Computed values

When Al₂PAs in P-4m2 is calculated with GGA-PBEsol, the calculated density is 3.064 g/cm³, the nearest-neighbor distance averaged over all atoms is 2.400 Å, the a-axis length is 3.944 Å, the c-axis length is 5.568 Å and the mean Al-site bond distance (CN = 4) is 2.414 Å. When HfZrTi₂N₄ in Cm (ε_[010] = -1.5%, uniaxial) is calculated with GGA-PBEsol, the a-axis length is 10.32 Å, the b-axis length is 3.052 Å, the c-axis length is 5.398 Å, the calculated density is 8.362 g/cm³, the nearest-neighbor distance averaged over all atoms is 2.137 Å and the minimum first-shell distance around N is 2.104 Å. We ran PET-OMat-S (machine-learned potential) on VPtTe₄ in P2/m (under an applied pressure of 8 GPa) and found that its V/N is 23.2 Å³/atom. We ran LDA on Fe6PtCo in P4/mmm and found that its magnetization M is 2.17 Bohr magnetons per atom.